Li2MgSi2O6 [R-3] by PET-OMAD-S (machine-learned potential) → average volume per atom 9.9 A^3/atom
PdNi2 [P-3m1], +1% uniaxial strain along [0001] by PET-OMat-S (machine-learned potential) → average volume per atom 12.6 A^3/atom
CsCl-type RuTi by RPBE → density of electronic states g(E) within roughly 0.2 eV on either side of the Fermi level 0.267 states/eV per atom, average band velocity magnitude at E_F 6.372 10⁵ m/s
TlGaSSe [P-6m2] by PBE+D3(BJ) (remark: without LO-TO splitting) → ω_max(Γ) 305 cm^-1